r2SCAN run on Sc2RhZn3 (R-3m) finished: heat of formation = -0.56 eV per atom
r2SCAN+rVV10 run on CsMgHF2 (P4/mmm) finished: heat of formation = -2.44 eV per atom
HSE06 run on Cs2SiF6 (Fm-3m) finished: heat of formation = -3.31 eV per atom [measured: formation enthalpy = -2801 kJ/mol (298 K)]
HSE06 run on potassium copper phosphide (K3Cu3P2) (R-3m) finished: heat of formation = -0.41 eV per atom
r2SCAN+rVV10 run on ScAgCdP2 (P3m1) finished: heat of formation = -0.63 eV per atom
r2SCAN+rVV10 run on In2TeSe2 (R3m) finished: heat of formation = -0.57 eV per atom
r2SCAN+U run on Pb2FeVO6 (Amm2) finished: heat of formation = -1.80 eV per atom
r2SCAN run on LiNiB (Cmcm) finished: heat of formation = -0.14 eV per atom
rev-vdW-DF2 run on GaBrCl2 (C2/m) finished: heat of formation = -1.06 eV per atom
r2SCAN run on potassium tantalum tungsten oxide (KTaW2O9) (P3m1) finished: heat of formation = -2.53 eV per atom
r2SCAN+rVV10 run on sodium strontium tin phosphide (NaSrSn2P2) (P4mm) finished: heat of formation = -0.50 eV per atom
r2SCAN+rVV10 run on Sr3GeS4 (Cm) finished: heat of formation = -1.91 eV per atom
r2SCAN run on LiCu2P (Fm-3m) finished: heat of formation = -0.23 eV per atom
r2SCAN+rVV10 run on NbS2Cl2 (Cc) finished: heat of formation = -1.27 eV per atom
r2SCAN run on neodymium rhenium silicide (NdRe6Si2) (P4/mmm) finished: heat of formation = -0.32 eV per atom
r2SCAN run on potassium vanadium molybdenum oxide (KVMoO6) (P-1) finished: heat of formation = -2.33 eV per atom
r2SCAN+rVV10 run on Hg2SiF6 (P2_12_12_1) finished: heat of formation = -2.54 eV per atom
r2SCAN+rVV10 run on titanium indium boride (Ti2InB2) (P6_3/mmc) finished: heat of formation = -0.81 eV per atom
PBEsol run on scandium molybdenum boride (Sc2MoB6) (P6/mmm) finished: heat of formation = -0.86 eV per atom
r2SCAN+rVV10 run on Na6HCl3 (P4mm) finished: heat of formation = -1.28 eV per atom
rev-vdW-DF2 run on GaTeI (Pna21) finished: heat of formation = -0.28 eV per atom
r2SCAN+rVV10 run on Mg2GePCl5 (P3m1) finished: heat of formation = -1.64 eV per atom
r2SCAN+rVV10 run on molybdenum oxide (MoO3) (P31c) finished: heat of formation = -2.06 eV per atom [measured: MoO3 (molybdite, Pnma): formation enthalpy = -745.2 kJ/mol (298 K)]
r2SCAN run on zirconium molybdenum aluminum boride (Zr3Mo2Al3B) (Cmcm) finished: heat of formation = -0.34 eV per atom